rock-salt KCl: theory against experiment

### TO phonon
| source | value | notes |
|---|---|---|
| r²SCAN0 | 144 cm⁻¹ | calculated |
| vdW-DF-cx | 139 cm⁻¹ | calculated |
| r²SCAN+D4 | 149 cm⁻¹ | calculated |
| r²SCAN+D3 | 154 cm⁻¹ | calculated |
| r2SCAN | 145 cm⁻¹ | calculated |
| LAK | 162 cm⁻¹ | calculated |
| LDA | 161 cm⁻¹ | calculated |
| rev-vdW-DF2 | 147 cm⁻¹ | calculated |
| HSE06 | 131 cm⁻¹ | calculated |
| PBEsol | 138 cm⁻¹ | calculated |
| PBE | 126 cm⁻¹ | calculated |
| HSE06+D3 | 155 cm⁻¹ | calculated |
| revPBE+D3 | 139 cm⁻¹ | calculated |
| MS2 | 141 cm⁻¹ | calculated |
| measured | 142 cm⁻¹ | infrared reflectivity oscillator fit |
| measured | 146 cm⁻¹ | - |
| measured | 141.6 cm⁻¹ | 300 K |

### Electronic dielectric constant
| source | value | notes |
|---|---|---|
| r²SCAN+rVV10 | 2.29 | calculated |
| PBE+D3(BJ) | 2.345 | calculated |
| PBE | 2.285 | calculated |
| PBEsol | 2.384 | calculated |
| LDA | 2.51 | calculated |
| r²SCAN, on the r²SCAN+rVV10 structure | 2.28 | calculated |
| AM05 | 2.299 | calculated |
| BLYP | 2.23 | calculated |
| HSEsol | 2.27 | calculated |
| r²SCAN0 | 2.18 | calculated |
| r2SCAN | 2.25 | calculated |
| r²SCAN+D4 | 2.26 | calculated |
| HSE06 | 2.19 | calculated |
| PBE0 | 2.19 | calculated |
| measured | 2.19 | - |

### Shear modulus
| source | value | notes |
|---|---|---|
| optB86b-vdW | 10.5 GPa | calculated |
| LDA | 11.8 GPa | calculated |
| r2SCAN | 10.4 GPa | calculated |
| PBE | 9.26 GPa | calculated |
| PBE0 | 9.74 GPa | calculated |
| vdW-DF-cx | 9.72 GPa | calculated |
| BEEF-vdW | 9.63 GPa | calculated |
| SCAN | 11.5 GPa | calculated |
| vdW-DF2 | 10.5 GPa | calculated |
| revPBE | 7.88 GPa | calculated |
| BLYP | 8.9 GPa | calculated |
| r²SCAN+rVV10 | 11 GPa | calculated |
| PBE+D3 | 9.13 GPa | calculated |
| HSE06 | 9.75 GPa | calculated |
| measured | 9.47 GPa | rock salt, single crystal, 297 K, Hill average of single-crystal elastic constants, resonance |